DFT results

1. Cu₂NbTi₃ in P4/mmm, No. 123: DFT (PBEsol) enthalpy of formation -0.02 eV per atom
2. Pb₄SSe₄Sn in R3m, No. 160: DFT (LDA) enthalpy of formation -0.60 eV per atom
3. CdCoMnNi in F4̄3m, No. 216: SCAN (remark: doubtful: it includes the strain energy of another functional's geometry) enthalpy of formation 0.03 eV per atom
4. H₆RhSc in R3̄m, No. 166: PET-OMat-S (machine-learned potential) enthalpy of formation -0.25 eV per atom